| Compound | Space group | Functional | Result |
|---|---|---|---|
| KBi2CuS4 | Cmc21 | r²SCANh | net magnetization 0.0 μB per atom |
| Ti5MoAl2 | I4/mmm | DFT (r2SCAN) | D_calc 4.95 g/cm³; energy relative to the most stable decomposition products 48 meV atom⁻¹; cohesive energy per atom 4.81 eV/atom; DOS(EF) 0.72 per eV per atom |
| Ta2CuB2 | P2/c | DFT (r2SCAN) | formation energy per atom -0.7 eV/atom |
| LaCoGe | P4/nmm | DFT (r2SCAN) | D_calc 7.08 g/cm³; cohesive energy per atom 4.78 eV/atom; DOS(EF) 0.435 per eV per atom |